Calculated properties

Task: estimate the DFT-r2SCAN result for C on a Si site at the Σ5 (210)[001] symmetric tilt grain boundary of CaF2-type NiSi₂ (A = 1.30 nm² per solute) (remark: not checked against measurements; the cut leaves faces that lie above the crystal's plain ones).
Answer: free-surface segregation energy from its most stable form, off the lattice sites beside an empty Si site, in bulk NiSi2 (negative if bound) (solute left where the cleavage finds it) -0.96 eV